DFT results

| formula | symmetry | case | method | shortest distance from P to the nearest P [Å] | shortest distance from P to the nearest Cu [Å] | shortest distance from Cu to the nearest Cu [Å] |
|---|---|---|---|---|---|---|
| Cu | Fm-3m | randomly placed P atoms on Cu sites, 5.8 per 100 lattice sites | DFT (PBEsol) | 2.91 | 2.32 | 2.45 |